Crystal; Symmetry; Case; Method; Remark; Result
Al5 W1; P6322; complex formed by the O interstitial and a vacant W site; PBEsol + defect scattering theory; "not checked against measurements; only the initial slope, as a whole at.% may add far less"; residual resistivity in the dilute limit (averaged over directions) 119 μΩ cm per at.%
Al3 Ni1; Pnma; complex formed by the N interstitial and a vacant Al site, aluminum vacancy on the 4c site; PBEsol + defect scattering theory; "not checked against measurements; a host atom left its site as it relaxed"; residual resistivity in the dilute limit (averaged over directions) 45.0 μΩ cm per at.%
ScAl; Pm-3m; interstitial O next to a vacancy of Sc; PBEsol + defect scattering theory; "not checked against measurements; may not be converged with the cell's size"; residual resistivity in the dilute limit 23.4 μΩ cm per at.%
Ni1 Si1; Pnma; added Cl atom, Si-site kick-out, with the displaced Si kept in the cell; PBEsol + defect scattering theory; "not checked against measurements; less reliable, as a host atom has left its site; another form has nearly the same energy"; residual resistivity in the dilute limit (averaged over directions) 51.0 μΩ cm per at.%
Al3 Nb1; I4/mmm; complex formed by the N interstitial and a vacant Nb site, Strukturbericht D0_22; PBEsol + defect scattering theory; "not checked against measurements; only the initial slope, as a whole at.% may add far less"; residual resistivity in the dilute limit (averaged over directions) 127 μΩ cm per at.%
Pd2Al3; P-3m1; N at a vacancy of Pd near Pd on Al's site, replacing one 2d Al atom; LAK + defect scattering theory; not checked against measurements; residual resistivity in the dilute limit (averaged over directions) 35.8 μΩ cm per at.%
Al3 Ti1; I4/mmm; complex formed by the O interstitial and a vacant Al site, vacancy on the 2b Al site, in a hole beside the vacant site, D022 structure; PBEsol + defect scattering theory; not checked against measurements; residual resistivity in the dilute limit (averaged over directions) 19.4 μΩ cm per at.%